With r²SCAN, we obtain for a (100)-oriented Ti2CrMn surface [Fm-3m, cubic] a surface energy of 1.9 J m⁻².

Calculations on a (211)-oriented NaTlBr4 surface [P212121, orthorhombic] with r²SCAN+rVV10 yield a surface energy of 0.2 J m⁻².